According to r2SCAN+rVV10, Mn4P3 in C2/m (at 12 GPa) has a density of states within about 0.4 eV of the Fermi level of 0.460 states/eV per atom, a spin polarisation near the Fermi level of -20.24 % and a largest spin moment on one atom of 2.786 μB.
According to DFT (r2SCAN), In4Ni3PdSr4 in Pm (+2% biaxial strain in the (010) plane) has a density of states within about 0.4 eV of the Fermi level of 0.595 states/eV per atom and a mean in-plane stress, positive in tension of 1.227 GPa.
According to DFT (PBEsol), Cr3Hf2Si in P6_3/mmc has a density of states within about 0.4 eV of the Fermi level of 0.892 states/eV per atom.
At the DFT (r2SCAN) level, SiTe2 in Pa-3 (-0.8% uniaxial strain along [111]) shows a density of states within about 0.4 eV of the Fermi level of 0.551 states/eV per atom, an energy relative to the unstrained cell of 0.359 meV/atom and a uniaxial stress, positive in tension of -0.552 GPa.
At the rVV10 level, MoNbSe8W2 in P3m1 shows a density of states within about 0.4 eV of the Fermi level of 0.257 states/eV per atom, a shear modulus (Hill average) of 29.34 GPa, a Young's modulus (Hill average) of 73.60 GPa, an elastic constant C11 of 159.1 GPa, an elastic constant C12 of 42.26 GPa and an elastic constant C13 of 13.92 GPa.
According to hybrid DFT (HSE06), Cu12NiPt in P-1 has a density of states within about 0.4 eV of the Fermi level of 0.270 states/eV per atom.
At the DFT (PBEsol) level, MgCd3Ti4Bi4 in Amm2 (remark: doubtful) shows a density of states within about 0.4 eV of the Fermi level of 0.650 states/eV per atom.
According to WC, O7Y5 in C2/m (+4.5% uniaxial strain along [010], other dimensions held) has a density of states within about 0.4 eV of the Fermi level of 0.168 states/eV per atom.
According to DFT (r2SCAN), La2Ag3Al in Fmmm (+4.5% shear strain between [001] and [010]) has a density of states within about 0.4 eV of the Fermi level of 0.752 states/eV per atom, an energy relative to the unstrained cell of 3.955 meV/atom and a shear stress of 1.154 GPa.
At the hybrid DFT (HSE06) level, TaNb2SiC4 in P3m1 (P3m1 order with 40% unlike pairs) shows a density of states within about 0.4 eV of the Fermi level of 0.338 states/eV per atom.
At the vdW-DF-cx level, Ba3Ta2CrO9 in P-3m1 (+2% uniaxial strain along [0001]) shows a density of states within about 0.4 eV of the Fermi level of 0.159 states/eV per atom, a spin polarisation near the Fermi level of -59.33 % and a largest spin moment on one atom of 2.259 μB.
At the r2SCAN+D3(BJ) level, Hf2NbS8Zr in P3m1 (at 2 GPa) shows a density of states within about 0.4 eV of the Fermi level of 0.216 states/eV per atom.
At the DFT (r2SCAN) level, Ni3Pd3Sn2 in P2_1/m (+4.5% shear strain between [001] and [010]) shows a density of states within about 0.4 eV of the Fermi level of 0.658 states/eV per atom, an energy relative to the unstrained cell of 5.615 meV/atom and a shear stress of 2.695 GPa.
According to rev-vdW-DF2, SSe7W3Zr in Cm has a density of states within about 0.4 eV of the Fermi level of 0.397 states/eV per atom.
At the hybrid DFT (HSE06) level, Ba3Cu6Ge2Si in C2/m (+2.25% biaxial strain in the (001) plane) shows a density of states within about 0.4 eV of the Fermi level of 0.282 states/eV per atom and a mean in-plane stress, positive in tension of 3.042 GPa.
At the vdW-DF-cx level, Ag4BaMg6 in P-6m2 shows a density of states within about 0.4 eV of the Fermi level of 0.535 states/eV per atom.
At the DFT (r2SCAN) level, Co3Cu5Pt4 in P3m1 (on the lattice of Co3Ag4Cu5) shows a density of states within about 0.4 eV of the Fermi level of 0.674 states/eV per atom, a spin polarisation near the Fermi level of -30.65 %, a shear modulus (Hill average) of 56.21 GPa, a Young's modulus (Hill average) of 151.8 GPa, an elastic constant C11 of 316.6 GPa and an elastic constant C12 of 135.6 GPa.
According to GFN1-xTB (tight binding), NbS3Se5W3 in P3m1 (+2% biaxial strain in the (0001) plane) (remark: doubtful: it relaxed to a cell whose proportions differ from the given one's by over 8%) has a density of states within about 0.4 eV of the Fermi level of 0.340 states/eV per atom, an energy relative to the unstrained cell of 8.433 meV/atom and a mean in-plane stress, positive in tension of 3.618 GPa.
At the DFT (PBEsol) level, Al6OsReU4 in P-3m1 shows a density of states within about 0.4 eV of the Fermi level of 1.622 states/eV per atom, a spin polarisation near the Fermi level of 40.97 % and a largest spin moment on one atom of 1.814 μB.
At the DFT (r2SCAN) level, VWIr10 in Imm2 shows a density of states within about 0.4 eV of the Fermi level of 0.814 states/eV per atom.
According to HSEsol, Al4Ce2PdPt5 in Cmmm (on the lattice of Ca2PdPt5Al4) (remark: doubtful) has a density of states within about 0.4 eV of the Fermi level of 0.356 states/eV per atom.
At the DFT (r2SCAN) level, γ-brass Cu9In4 (at 10 GPa) shows a density of states within about 0.4 eV of the Fermi level of 0.171 states/eV per atom.
At the DFT (PBEsol) level, As3Ga4P5Sb4 in Pmm2 (on the lattice of Ga4Al4P5As3) shows a density of states within about 0.4 eV of the Fermi level of 0.425 states/eV per atom.
According to hybrid DFT (HSE06), BaKMo6Te6 in P-6 has a density of states within about 0.4 eV of the Fermi level of 0.192 states/eV per atom.
At the DFT (LDA) level, Co6CrMn3Nb2 in C2/m shows a density of states within about 0.4 eV of the Fermi level of 0.997 states/eV per atom, a spin polarisation near the Fermi level of 1.95 % and a largest spin moment on one atom of 3.043 μB.
At the BLYP level, HfPbPd in Pnma shows a density of states within about 0.4 eV of the Fermi level of 0.553 states/eV per atom.
At the vdW-DF2 level, WMoSi4C6 in P3m1 shows a density of states within about 0.4 eV of the Fermi level of 0.326 states/eV per atom.
According to sX-LDA, S2Se5TeZr4 in P3m1 (+1.5% biaxial strain in the (0001) plane, other dimensions held) (remark: doubtful) has a density of states within about 0.4 eV of the Fermi level of 0.179 states/eV per atom.
At the DFT (r2SCAN) level, Co3Ni5Si4 in P3m1 shows a density of states within about 0.4 eV of the Fermi level of 0.530 states/eV per atom, a spin polarisation near the Fermi level of -18.91 % and a largest spin moment on one atom of 1.285 μB.
At the MS0 level, NW in Pnma shows a density of states within about 0.4 eV of the Fermi level of 0.385 states/eV per atom.
At the DFT (PBEsol) level, LaSi4Y3 in Cm (Cm order with 39% unlike pairs) shows a density of states within about 0.4 eV of the Fermi level of 0.610 states/eV per atom and an energy relative to the Amm2 order with 39% unlike pairs of -9.743 meV/atom.
According to DFT (r2SCAN), Sc4IrCu3 in P4/mmm has a density of states within about 0.4 eV of the Fermi level of 0.639 states/eV per atom.